Calculated properties

Calculations on a lithium interstitial defect in monoclinic scandium aluminum nitride ScAl7N8 (#8) (chemically ordered alloy) with r2SCAN (remark: this charge state isn't settled) yield a minimum Li–N interatomic distance in charge state 0 of 1.87 Å.